Computed values

Calculations on ordered Na0.5Li0.5AsF6 in R-3m with SevenNet-0 (machine-learned potential) yield a ΔEf of -2.33 eV/atom.
With MACE-MPA-0+D3(BJ) (machine-learned potential), we obtain for ordered AlSb0.5P0.5 in R3m a ΔEf of -0.26 eV/atom.
With PET-OMat-S (machine-learned potential), we obtain for CsPb4As3 in P4/mmm a ΔEf of -0.08 eV/atom.
Calculations on TaVRu2 in P4/mmm with PBEsol yield a ΔEf of -0.27 eV/atom.
Calculations on ordered W0.25Mo0.75Te2 in Imm2 with r2SCAN (remark: doubtful: it includes the strain energy of another functional's geometry) yield a ΔEf of -0.23 eV/atom.
With PET-MAD-S 1.6 (machine-learned potential), we obtain for rubidium tetrafluoroaluminate in Pmmn a ΔEf of -3.67 eV/atom.
Calculations on ordered Si0.5Ge0.5 in Cc with r2SCAN (remark: doubtful: it includes the strain energy of another functional's geometry) yield a ΔEf of 0.02 eV/atom.
Calculations on Cs2CdSnBr2Cl4 in I4/mmm with PET-MAD-S 1.6 (machine-learned potential) yield a ΔEf of -1.66 eV/atom.
Calculations on Ba2PbSb2 in Cmc21 with r²SCAN+D3(BJ) (remark: doubtful: it includes the strain energy of another functional's geometry) yield a ΔEf of -0.96 eV/atom.
With PBE, we obtain for V5B4C2 in Cmmm a ΔEf of -0.55 eV/atom.
With revPBE, we obtain for Cu2PbO2 in C2/c (remark: doubtful: it includes the strain energy of another functional's geometry) a ΔEf of -0.62 eV/atom.
Calculations on ordered PbS0.125Se0.875 in Amm2 with rev-vdW-DF2 yield a ΔEf of -0.58 eV/atom.
Calculations on ZrTa3Si4 in Pmm2 with PBE yield a ΔEf of -0.30 eV/atom.
With r²SCAN+rVV10, we obtain for W4As3Te2I3 in Pm (remark: doubtful: it includes the strain energy of another functional's geometry) a ΔEf of 0.13 eV/atom.
Calculations on Ga2NP in R3m with PBEsol yield a ΔEf of -0.24 eV/atom.
Calculations on Sr4Mn5As5 in Amm2 with PBE yield a ΔEf of -0.45 eV/atom.